Simulation summary

Crystal	System	Functional	Remark	Free-surface segregation energy from a substitutional site in bulk Ir (negative if bound) (solute at its most stable site on either fracture surface) [eV]
fcc Ir Σ5 (001) twist grain boundary containing Si	one solute atom per 0.74 nm²	DFT-r2SCAN	not checked against measurements	-2.02